Calculated properties

| crystal | space group | system | theory | remark | result | lab value |
|---|---|---|---|---|---|---|
| freestanding Hf₀.₅Zr₀.₅O₂ membrane with (011) faces and 12 cation layers, derived from the polar oIII polymorph (Pca2_1) | - | polar axis: c, ordering: alternate Hf and Zr planes, cell area: 37 Å², adsorbed per face: 3 H₂O/cell, positive-to-negative face transfer: 1 H⁺/cell | r²SCAN+rVV10 | not checked against measurements | E_surf (mean of both faces, relative to the crystal and free H2O at 0 K) -0.11 J m⁻²; relative energy ΔE taking the bulk m-phase (P21/c) and isolated H₂O at 0 K as zero 17.2 meV per cation | - |
| free-standing β-Ga₂O₃ (-201) slab (C2/m phase) with 4 cation layers | - | indexing cell: 12.2 × 3.0 × 5.8 Å, adsorbates: none | LDA on r²SCAN+rVV10 geometries | not checked against measurements | E_surf (mean of both faces) 1.09 J m⁻² | - |
| freestanding HfO₂ membrane with (111) faces and 5 cation layers, derived from the centrosymmetric Pbcn polymorph | - | orientation referred to a 4.9 Å × 5.7 Å × 5.2 Å cell, in-plane strain εxx = εyy = +1.5%, uncovered faces | PBEsol on r²SCAN+rVV10 geometries | not checked against measurements; it may have no barrier to the lower form; only metastable | E_surf (mean of both faces, relative to the equally strained crystal) 1.36 J m⁻²; energy with respect to strain-free monoclinic bulk (P21/c) 570.5 meV per cation; magnitude of the vacuum-level offset between the two faces 0.00 eV | - |
| isolated slab of 6 cation layers cleaved from bulk rutile GeO₂ (P42/mnm) along the (110) plane | - | pristine surface, (2×1) cell | LDA on r²SCAN+rVV10 geometries | not checked against measurements | E_surf (mean of both faces) 1.30 J m⁻²; relative energy with respect to the bulk rutile phase (P42/mnm) 241.7 meV per cation; magnitude of the vacuum-level offset between the two faces 0.00 eV | - |
| freestanding ZrO₂ membrane with (010) faces and 2 cation layers, derived from the polar oIII polymorph (Pca2_1) | - | bulk polarization along c, pristine surfaces | one-shot HSE06 on r²SCAN+rVV10 orbitals and geometries | not checked against measurements; it may have no barrier to the lower form; only metastable | E_surf (mean of both faces) 1.57 J m⁻²; energy difference E − Em (m: bulk monoclinic P21/c phase) 1380.1 meV per cation | - |
| W(211) surface | No. 229 | no reconstruction | RPBE on rescaled PBEsol geometries | not checked against measurements | E_surf 3.29 J m⁻² | W (Im-3m): mean surface energy = 2.9 J/m² (crystal-vapour) |
| Si₂W | - | (4 3 -1) surface, C11b structure, stepped surface near (110), unreconstructed, energetically favoured step termination (PBEsol, midpoint chemical potentials), edge atom of lowest coordination Si (5 neighbours), stoichiometric termination | r²SCAN+rVV10 on rescaled PBEsol geometries | not checked against measurements | E_surf 2.78 J m⁻² | - |
| a free-standing (110) film of 4 cation layers cut from rutile (P42/mnm) SnO2 | - | 2×1 cell, with 4 HF taken up on each face per 43 Å² cell | r²SCAN on r²SCAN+rVV10 geometries | not checked against measurements | E_surf (mean of both faces, relative to the crystal and free HF at 0 K) -0.72 J m⁻²; energy above the bulk rutile polymorph (P42/mnm) plus free HF at 0 K -241.9 meV per cation; energy of adsorption on the initially bare film, per HF (negative when energetically favoured) -1.358 eV | - |
| free-standing (0001) film of hexagonal La₂O₃, space group P-3m1, 6 cation layers thick | - | Miller indices refer to a 3.9 × 3.9 × 6.1 Å cell, 2×2 supercell, clean surfaces | one-shot HSE06 on r²SCAN+rVV10 orbitals and geometries | not checked against measurements | E_surf (mean of both faces) 0.72 J m⁻²; ΔE with bulk hexagonal (P-3m1) as reference 200.8 meV per cation | - |
| 5-cation-layer CeO₂(111) slab (fluorite, Fm-3m) in vacuum | - | 5 HF(ads) per side per cell, cell area 51 Å² | PBEsol on r²SCAN+rVV10 geometries | not checked against measurements | E_surf (mean of both faces, relative to the crystal and free HF at 0 K) -1.01 J m⁻²; relative energy vs. bulk cubic Fm-3m phase and free HF at 0 K -320.8 meV per cation; energy of adsorption on the initially bare film, per HF (negative when energetically favoured) -1.168 eV | - |
| free-standing (100) film of 6 cation layers cut from body-centred tetragonal (P42/mnm) GaN | - | indexed using lattice parameters 5.5, 5.5 and 3.2 Å, 2×1 simulation cell, 4 H₂O per 35 Å² added to each of the two surfaces | r²SCAN on r²SCAN+rVV10 geometries | the same calculation in r2SCAN+rVV10 missed its lab check | E_surf (mean of both faces, relative to the crystal and free H2O at 0 K) -1.44 J m⁻²; energy of adsorption on the initially bare film, per H₂O (negative when energetically favoured) -1.485 eV | - |
| a free-standing (100) film of 8 cation layers cut from anatase (I41/amd) TiO2 | - | 2×1 cell, with 2 × (3 O replaced by 2 N) on each face per 72 Å² cell | one-shot HSE06 on r²SCAN+rVV10 orbitals and geometries | not checked against measurements | E_surf (mean of both faces, relative to the crystal and free NH3 and H2O at 0 K) 2.68 J m⁻²; substitution energy relative to the bare film per 3 O replaced with 2 N, with NH₃ as reactant and H₂O as product (negative if favourable) 4.471 eV; ionisation energy change ΔIE from the bare film (bulk band-edge reference, two-face average) -0.64 eV | - |
| Co(112) surface | No. 225 | stepped surface with (111) terraces, unreconstructed | PBEsol | not checked against measurements | E_surf 2.89 J m⁻² | Co (Fm-3m): mean surface energy = 2.282 J/m² (high temperature, near melting point) |